PBEsol ΔSCF on r²SCAN+rVV10 geometries run on Si₀.₅Ge₀.₅(100) with every Si–Ge dimer saturated by OH (on Si) and H (on Ge), adjacent dimers in a row oppositely oriented, C atom (in C4H10Al; bonded to 3 H and C; one of 2 alike) of reacted AlEt3 (split into C4H11AlO (with OH from the slab, with no bond to the surface) and C2H5 (on Si)), adsorption density 0.82 nm⁻² (remark: not checked against measurements; one random arrangement of the alloy; other products may be lower) finished: C 1s CLS (zero at C attached to 3 H and C in gas-phase AlEt3) = -1.00 eV
PBEsol ΔSCF on r²SCAN+rVV10 geometries run on bare anatase TiO2(101), C atom (bonded to 3 H and Si; one of 3 alike) of intact adsorbed SiMe3(OMe), coverage 0.86 per nm² (remark: not checked against measurements) finished: ΔEb C 1s relative to C bonded to 3 H and Si in (CH3)3SiOCH3 vapor = 0.16 eV
PBEsol ΔSCF on r²SCAN+rVV10 geometries run on adsorbate-free Cu (111) facet, C atom (bonded to H and 2 C; one of 4 alike) of intact adsorbed benzotriazole, adsorption density 1.14 nm⁻² (remark: not checked against measurements) finished: core-level C 1s binding-energy shift (relative to C bonded to H and 2 C in gaseous benzotriazole, a mean over 4 such atoms, after adding the adsorbate-free surface's work function) = -1.21 eV
PBEsol ΔSCF on r²SCAN+rVV10 geometries run on AlN(0001) with 0.75 F per top-layer Al atom, C atom (bonded to 2 H, C and Zn, and to Al of the surface; C-C 1.57 Å, C-Zn 1.96 Å, C-surface Al 2.20 Å) of intact adsorbed ZnEt2, adsorption density 1.00 nm⁻² (remark: not checked against measurements; the slab has an unscreened polarization field; at best metastable, as a reacted form is lower; a bond of the surface opens) finished: ΔBE(C 1s) relative to C bonded to 2 H, C and Zn in gaseous ZnEt2 = 0.76 eV